crystal & symmetry & case & functional & E$_f$(ionized donor, E$_F$ = E$_{CBM}$) [eV] \\
\hline
orthorhombic NaNbO$_3$ & P2$_1$2$_1$2$_1$ & F$_{O}$ center & derived from HSE06+D3, and from a hydrogen-like model (on r²SCAN's band mass), and from the study of a defect (r²SCAN, against HSE06's band edges) & 0.31 \\
ZnIn2SnN4 & Pmn21 & O on N's site & derived from HSE06, and from a hydrogen-like model (on r²SCAN+rVV10's band mass), and from the study of a defect (r²SCAN+rVV10, against HSE06's band edges) & -0.07 \\